DFT results

Q: What does rigid-ion Morse (force field) give for Si2GeO6 (C2) (+1.6% biaxial strain in the (010) plane, other dimensions held)?
A: The strain energy is 1.889 meV per atom and the ⟨σ∥⟩ (tension positive) is 1.348 GPa.

Q: What does Stillinger-Weber (force field) give for trigonal CdZnSeTe (P3m1) (ε_biax = -1% in the (0001) plane)?
A: The strain energy is 1.761 meV per atom and the ⟨σ∥⟩ (tension positive) is -1.036 GPa.

Task: estimate the SevenNet-l3i5 (machine-learned potential) result for Pd3GaBiS2 (R-3m) (+1.5% biaxial strain in the (10-10) plane).
Answer: strain energy 1.269 meV per atom and ⟨σ∥⟩ (tension positive) 0.662 GPa

Task: estimate the DFT-LDA result for a 2D slab of platinum selenide (PtSe₂) (+4% in-plane uniaxial strain perpendicular to the shortest lattice vector, other dimensions fixed).
Answer: strain energy 13.95 meV per atom and uniaxial membrane stress (negative in compression) 2.829 N/m

Task: estimate the PET-OMat-S (machine-learned potential) result for monoclinic HfSnS₃O (Cm) (under uniaxial strain of +3.6% in the [010] direction).
Answer: strain energy 9.227 meV per atom and σ (uniaxial, tension positive) 3.861 GPa

Task: estimate the EAM (force field) result for Au5Ag (P2/m) (+2.4% biaxial strain in the (001) plane).
Answer: strain energy 10.33 meV per atom and ⟨σ∥⟩ (tension positive) 3.790 GPa

Task: estimate the r2SCAN meta-GGA result for tetragonal barium tin oxide (BaSnO₂) (P4mm) (-2.25% biaxial (001) strain at constant perpendicular cell length).
Answer: strain energy 12.61 meV per atom and ⟨σ∥⟩ (tension positive) -4.867 GPa

Q: What does EAM (force field) give for WMo (Ama2) (+1.2% biaxial strain in the (010) plane)?
A: The strain energy is 6.632 meV per atom and the ⟨σ∥⟩ (tension positive) is 5.321 GPa.

Task: estimate the MACE-MPA-0 (machine-learned potential) result for orthorhombic manganese cobalt nickel phosphide (Mn₂CoNiP₂) (Pmn2₁) (ε_biax = +4.5% in the (001) plane).
Answer: strain energy 33.01 meV per atom and ⟨σ∥⟩ (tension positive) 9.280 GPa

Q: What does PET-OMat-S (machine-learned potential) give for Hf2Au (I4/mmm) (-2.25% uniaxial strain along [100], other dimensions held)?
A: The strain energy is 6.818 meV per atom and the σ (uniaxial, tension positive) is -4.824 GPa.

Task: estimate the GFN1-xTB (tight binding) result for orthorhombic ordered Ga₀.₈Al₀.₂As (Imm2) (under uniaxial strain of -1.5% in the [100] direction).
Answer: strain energy 1.298 meV per atom and σ (uniaxial, tension positive) -1.217 GPa

Q: What does Stillinger-Weber (force field) give for zinc-blende HgSe (F-43m) (-1.2% biaxial strain in the (111) plane)?
A: The strain energy is 2.211 meV per atom and the ⟨σ∥⟩ (tension positive) is -1.059 GPa.

Q: What does rigid-ion Morse (force field) give for cubic perovskite BaTiO₃ (under uniaxial strain of +0.5% in the [110] direction)?
A: The strain energy is 0.228 meV per atom and the σ (uniaxial, tension positive) is 1.138 GPa.

Task: estimate the DFT (PBEsol) result for Hf4CP4 (I4/mmm) (-3.6% biaxial strain in the (001) plane, other dimensions held).
Answer: strain energy 54.23 meV per atom and ⟨σ∥⟩ (tension positive) -10.94 GPa

Q: What does DFT (PBEsol) give for hexagonal zirconium silicide (ZrSi) (P6₃/mmc) (+1.6% biaxial (0001) strain at constant perpendicular cell length)?
A: The strain energy is 6.703 meV per atom and the ⟨σ∥⟩ (tension positive) is 3.309 GPa.

Q: What does SevenNet-0+D3(BJ) (machine-learned potential) give for rhombohedral ordered In₀.₅Al₁.₅O₃ (R3) (ε_biax = +3% in the (112̄0) plane)?
A: The strain energy is 17.98 meV per atom and the ⟨σ∥⟩ (tension positive) is 9.653 GPa.

Q: What does DFT (PBEsol) give for tetragonal NaSbO₂ (P4mm) (+2% biaxial (110) strain at constant perpendicular cell length)?
A: The strain energy is 4.168 meV per atom.

Task: estimate the SevenNet-l3i5 (machine-learned potential) result for HfO2 (P42/nmc) (-1.6% biaxial strain in the (001) plane).
Answer: strain energy 10.14 meV per atom and ⟨σ∥⟩ (tension positive) -9.119 GPa

Task: estimate the DFT (PBEsol) result for trigonal ordered Ga₀.₅Al₀.₅P (P3m1) (under uniaxial strain of -3% in the [112̄0] direction).
Answer: strain energy 7.854 meV per atom and σ (uniaxial, tension positive) -4.181 GPa

Task: estimate the CHGNet 0.3.0 (machine-learned potential) result for orthorhombic vanadium ruthenium oxide (VRuO₄) (Cmmm) (ε_biax = +2% in the (001) plane) (remark: doubtful: it relaxed to a cell whose proportions differ from the given one's by over 8%).
Answer: strain energy 3.506 meV per atom and ⟨σ∥⟩ (tension positive) 2.064 GPa

Q: What does GFN1-xTB (tight binding) give for tetragonal cobalt nickel silicide (CoNi₄Si₁₀) (I4/mmm) (under uniaxial strain of -3% in the [100] direction)?
A: The strain energy is 1.346 meV per atom and the σ (uniaxial, tension positive) is 1.191 GPa.

Q: What does PET-OMat-S (machine-learned potential) give for α-cristobalite-like CO₂ (P4₁2₁2) (-3.6% biaxial (001) strain at constant perpendicular cell length)?
A: The strain energy is 25.05 meV per atom and the ⟨σ∥⟩ (tension positive) is -15.47 GPa.

Task: estimate the DFT (PBE) result for wurtzite ZnO (P6₃mc) (under uniaxial strain of +1% in the [0001] direction).
Answer: strain energy 0.501 meV per atom and σ (uniaxial, tension positive) 1.439 GPa

Q: What does PET-MAD-S 1.6 (machine-learned potential) give for cubic cesium silver bismuth bromide (Cs₂AgBiBr₆) (Fm3̄m) (ε_biax = -0.8% in the (001) plane)?
A: The strain energy is 0.627 meV per atom and the ⟨σ∥⟩ (tension positive) is -0.358 GPa.

Q: What does DFT (PBE) give for NbCoPb (F-43m) (+1.5% biaxial strain in the (110) plane)?
A: The strain energy is 4.978 meV per atom and the ⟨σ∥⟩ (tension positive) is 2.838 GPa.

Task: estimate the EAM (force field) result for rhombohedral PtPd₄ intermetallic (R3̄m) (+2% [0001] uniaxial strain, lateral dimensions fixed).
Answer: strain energy 5.102 meV per atom and σ (uniaxial, tension positive) 5.333 GPa

Q: What does DFT (PBE) give for Ta3NbC4 (Pmmm) (-0.75% uniaxial strain along [001])?
A: The strain energy is 1.074 meV per atom and the σ (uniaxial, tension positive) is -3.643 GPa.

Task: estimate the PBEsol+D3 result for monoclinic RbSO₂F (P2₁/m) (ε_biax = +2% in the (001) plane).
Answer: strain energy 2.711 meV per atom and ⟨σ∥⟩ (tension positive) 1.167 GPa

Task: estimate the GFN1-xTB (tight binding) result for rhombohedral iridium cobalt silicide (IrCo₃Si₄) (R3) (+2% [0001] uniaxial strain, lateral dimensions fixed).
Answer: strain energy 3.490 meV per atom and σ (uniaxial, tension positive) 4.330 GPa

Q: What does SevenNet-l3i5 (machine-learned potential) give for a sheet of TiSnS2Se2 (+3% biaxial strain in its plane)?
A: The strain energy is 14.22 meV per atom and the avg. in-plane σ2D (tension > 0) is 1.815 N/m.

Q: What does SevenNet-0+D3(BJ) (machine-learned potential) give for wurtzite ZnS (under uniaxial strain of -1% in the [112̄0] direction)?
A: The strain energy is 0.500 meV per atom and the σ (uniaxial, tension positive) is -0.824 GPa.

Q: What does SevenNet-l3i5 (machine-learned potential) give for tetragonal WMoCuAl₅ intermetallic (P4/mmm) (+3% biaxial (110) strain at constant perpendicular cell length)?
A: The strain energy is 26.10 meV per atom and the ⟨σ∥⟩ (tension positive) is 8.613 GPa.